With HSE06 + transition-state theory with r2SCAN prefactors, we obtain for interstitial H in amorphous In-Ga-O with an In/Ga atomic ratio of 1/1 (number of atoms: 180, sample index: 6) (remark: a learned potential made the glass; the activation energy is too high, to judge by measurements) a lg(D0 / cm² s⁻¹), charge state +1, Arrhenius fit over 100–400 °C of -1.4.
Calculations on interstitial hydrogen in amorphous indium gallium zinc oxide (In:Ga:Zn = 3:2:1) (number of atoms: 174, sample index: 4) with r2SCAN + transition-state theory (remark: a learned potential made the glass; the activation energy is too high, to judge by measurements) yield a lg(D0 / cm² s⁻¹), charge state +1, Arrhenius fit over 100–400 °C of -1.9.